{"compound": "VSn2", "space_group": "P6222, no. 180", "system": "(0001) slab, slab thickness = 9.7 Å", "method": "HSE06", "remark": "doubtful: it includes the strain energy of another functional's geometry", "surface energy [J/m2]": 0.40}
{"compound": "SrMgAu2Zn2", "space_group": "P-3m1, no. 164", "system": "(11-20) slab, slab thickness = 9.0 Å", "method": "r2SCAN", "work function [eV]": 3.65}